DFT results

Q: What does HSE06 on r2SCAN geometries give for heavily doped AlP (F-43m) with 1.56% substitution of Al by Be ([Be] = 3.8×10²⁰ cm⁻³) (non-SOC calculation, ordered array of neutral impurities, host at its undoped r2SCAN lattice constants) (remark: this method missed its lab check)?
A: The optical (conductivity) effective mass of holes is 0.618 m₀ and the unscreened plasma energy ħω_p is 0.921 eV.

Q: What does LAK on r2SCAN+rVV10 geometries give for 2H-MoS₂ (P63/mmc) substitutionally doped with antimony to 7.7×10²⁰ cm⁻³ (2.08% of the sulfur sites) (bulk layered material, ordered neutral dopants, lattice constants fixed at pristine r2SCAN+rVV10 values, SOC neglected) (remark: the same calculation in HSE06 missed its lab check)?
A: The optical (conductivity) effective mass of holes is 0.978 m₀ and the unscreened plasma energy ħω_p is 1.04 eV.

Q: What does HSE06 on r2SCAN geometries give for heavily doped GaP (F-43m) with 3.12% substitution of P by C ([C] = 7.7×10²⁰ cm⁻³) (non-SOC calculation, ordered array of neutral impurities, host at its undoped r2SCAN lattice constants) (remark: this method missed its lab check)?
A: The optical (conductivity) effective mass of holes is 0.457 m₀ and the unscreened plasma energy ħω_p is 1.53 eV.